First-principles data

At the DD-PBE0 on HSE06 geometries level, N on O's site next to Si on In's site in bixbyite In2O3 in Ia-3 (charge +3, spin 1/2, on the In site with 6 O at a mean 2.19 Å, about C1 symmetry, nucleus: In with 5 O at 2.09 to 2.31 Å, 3.56 Å from the atom with the most spin) shows a spin density integrated over the atom's Voronoi cell of -0.001 electrons.

According to DD-PBE0 on HSE06 geometries, Cl on C's site in 3C-SiC in F-43m (3C polytype, charge +2, spin 1/2, about Td symmetry, nucleus: Si with 3 C at 1.82 Å and 1 Cl at 2.31 Å, with the most spin, mean of 4 alike) (remark: the cell is far too small for this state) has a spin density integrated over the atom's Voronoi cell of 0.051 electrons.

According to r2SCAN on HSE06 geometries, magnesium incorporated on the silicon sublattice paired with oxygen incorporated on the nitrogen sublattice in beta-Si3N4 (charge 0, spin 1/2, on the N site with 3 Si at a mean 1.74 Å, about C1 symmetry, nucleus: Si with 4 N at 1.73 to 1.74 Å, 3.34 Å from the atom with the most spin) has a spin density integrated over the atom's Voronoi cell of 0.000 electrons.

At the DFT-HSE06 level, a substitutional aluminum dopant paired with a lattice vacancy in diamond cubic Si (charge 0, spin 1/2, about C2h symmetry, nucleus: Si with 3 Si at 2.36 to 2.40 Å and 1 Al at 2.77 Å, with the most spin, mean of 2 alike) (remark: sensitive to the k-mesh) shows a spin density integrated over the atom's Voronoi cell of 0.176 electrons, an atomic s spin population ρ_s (PAW sphere) of 0.019 electrons and an integrated p spin density inside the atomic PAW sphere of 0.065 electrons.